LDA run on HfZr₃O₈ (Pmm2), O-site N (site 1 of 6), 6.25% N finished: M_tot per cell = 1 μB, max. atomic spin moment m_s = 0.266 μB
PBEsol run on WO₃ (Pbcm), O-site N (site 1 of 3), 1 in 24 finished: M_tot per cell = 1 μB, max. atomic spin moment m_s = 0.517 μB
r2SCAN run on ScO₂ (C2/m), Sc-site Zr, 1 in 8 finished: M_tot per cell = 1 μB, max. atomic spin moment m_s = 0.235 μB
PBEsol+SOC run on FeBaTeO₆ (P312), neutral vacant O site, 27-atom cell (remark: doubtful: the moment doesn't fit the electron count, so bands are partly filled on this k-mesh) finished: M_tot per cell = 3.766 μB, max. atomic spin moment m_s = 2.810 μB, maximum absolute m_orb over all atomic sites = 0.147 μB
OFR2 run on LiCsSeO₄ (F-43m), neutral vacant Se site, 56-atom cell (remark: doubtful: the cell's symmetry or starting geometry may have kept it from a lower structure) finished: M_tot per cell = 6 μB, max. atomic spin moment m_s = 1.232 μB
PBEsol run on Y₂Se₃ (C2/m), neutral vacant Se site (site 2 of 2), 30-atom cell (remark: doubtful: the moment doesn't fit the electron count, so bands are partly filled on this k-mesh) finished: M_tot per cell = 1.231 μB, max. atomic spin moment m_s = 0.078 μB
PBEsol run on Al₂ZnO₄ spinel, Al-site Ru, 1 in 8 finished: M_tot per cell = 1 μB, max. atomic spin moment m_s = 0.677 μB
r2SCAN run on α-Ta₂SrO₆, Sr-site Ag, 1 in 4 finished: M_tot per cell = 1 μB, max. atomic spin moment m_s = 0.425 μB
r2SCAN run on Au₂Ba₄AsP (P2/m), P-site Si, 1 in 4 finished: M_tot per cell = 1 μB, max. atomic spin moment m_s = 0.579 μB
r2SCAN run on Re₂NiO₈ (P-3m1), Re-site Tc, 1 in 6 finished: M_tot per cell = 6 μB, max. atomic spin moment m_s = 1.702 μB
PBEsol run on ZnInGeN3 (P21), neutral Zn vacancy, 36-atom cell finished: M_tot per cell = 2 μB, max. atomic spin moment m_s = 0.434 μB
LDA run on hexagonal LiO, O-site As, 2.78% As finished: M_tot per cell = 1 μB, max. atomic spin moment m_s = 0.288 μB
HSE06+D3(BJ) run on CdAt₂ (R-3m), neutral At antisite on the Cd site (site 1 of 2), 24-atom cell (remark: doubtful) finished: M_tot per cell = 1 μB, max. atomic spin moment m_s = 0.345 μB
PBEsol run on Sn6SiO8 (I-4m2), Ga substituting for Sn, 1 in 12 (remark: doubtful: the moment doesn't fit the electron count, so bands are partly filled on this k-mesh) finished: M_tot per cell = 0.889 μB, max. atomic spin moment m_s = 0.118 μB
PBEsol run on MnPbNa₂Cl₆ (R3), neutral Cl self-interstitial, 30-atom cell finished: M_tot per cell = 14 μB, max. atomic spin moment m_s = 4.371 μB
r2SCAN run on Ta₃TiO₆ (R-3), O-site Cl (4-fold site), 1 in 24 (remark: doubtful: two programs disagree under PBEsol) finished: M_tot per cell = 1 μB
r²SCAN+rVV10 run on K3CoN6O12 (Fm-3), neutral N vacancy, 44-atom cell finished: M_tot per cell = 1 μB, max. atomic spin moment m_s = 0.359 μB
PBEsol+SOC run on orthorhombic MgGeN₂, Ge-site Ta, 1 in 8 finished: M_tot per cell = 0.907 μB, max. atomic spin moment m_s = 0.446 μB, maximum absolute m_orb over all atomic sites = 0.073 μB
rMS-RPBEl run on BeZn3Se4 (R3m), Sb substituting for Se (site 4 of 4), 1 in 16 (remark: doubtful: the moment doesn't fit the electron count, so bands are partly filled on this k-mesh) finished: M_tot per cell = 0.556 μB, max. atomic spin moment m_s = 0.130 μB
r²SCAN+rVV10 run on CrScNa₂Se₄ (P2/m), neutral vacant Na site (site 1 of 2), 32-atom cell (remark: doubtful: the moment doesn't fit the electron count, so bands are partly filled on this k-mesh) finished: M_tot per cell = 11.44 μB, max. atomic spin moment m_s = 3.083 μB
LDA run on rutile GeO₂ (P4₂/mnm), Ge-site Ir, 1 in 16 finished: M_tot per cell = 0.999 μB, max. atomic spin moment m_s = 0.582 μB
MS-PBEl run on ilmenite-type SnCdO₃, Cd-site Re, 1 in 8 (remark: doubtful: the moment doesn't fit the electron count, so bands are partly filled on this k-mesh) finished: M_tot per cell = 2.612 μB, max. atomic spin moment m_s = 2.215 μB
r²SCAN+D3(BJ) run on BaP₂O₄H₄ (Ccce), O-site Cl, 1 in 16 finished: M_tot per cell = 1 μB, max. atomic spin moment m_s = 0.151 μB
r2SCAN run on Sr3Sn2O7 (Cmcm), As substituting for O (site 1 of 4), 1 in 28 finished: M_tot per cell = 1 μB, max. atomic spin moment m_s = 0.439 μB
HSE06 run on Ga₂In₂P₃As (Pm), In-site Ge (site 1 of 4), 1 in 8 (remark: doubtful) finished: M_tot per cell = 0.000 μB, max. atomic spin moment m_s = 0.000 μB
r2SCAN run on Ga₂SiS (I-42d), Ga-site Ge, 1 in 20 finished: M_tot per cell = 1 μB, max. atomic spin moment m_s = 0.213 μB
LDA+U run on post-perovskite MgGeO₃, Ge-site Fe, 25% Fe finished: M_tot per cell = 4 μB, max. atomic spin moment m_s = 3.501 μB
LDA run on TiTlCs₂Cl₆ (R-3), Cl-site Te, 1 in 18 finished: M_tot per cell = 2 μB, max. atomic spin moment m_s = 0.722 μB
r²SCAN+D3(BJ) run on Si₂SSe₃ (Cm), Se-site Sb (site 3 of 3), 1 in 18 finished: M_tot per cell = 1 μB, max. atomic spin moment m_s = 0.330 μB
r2SCAN run on Pb3Hf2SnO9 (P3m1), Au substituting for Pb (site 3 of 3), 1 in 9 finished: M_tot per cell = 1 μB, max. atomic spin moment m_s = 0.385 μB
HSE06 run on Mn₂Ba₂As₂O (C2/m), O-site F, 1 in 4 (remark: doubtful) finished: M_tot per cell = 0.001 μB, max. atomic spin moment m_s = 4.297 μB
TM run on InPt₉Ti₂ (P4/mmm), Ti-site vanadium, 1 in 4 (remark: doubtful) finished: M_tot per cell = 0.839 μB